Computed values

Crystal	Symmetry	System	Functional	Remark	¹¹⁹Sn isotropic hyperfine parameter [MHz]	Axial component b of the tin-119 hyperfine tensor (A∥ = A_iso + 2b) [MHz]
rutile tin dioxide	P42/mnm	tin–oxygen divacancy, charge -1, spin 1/2, about C1 symmetry, nucleus: Sn with 6 O at 1.93 to 2.13 Å, 2.09 Å from the atom with the most spin	hybrid DFT (HSE06)	the isotropic part lacks core polarization	159	6.23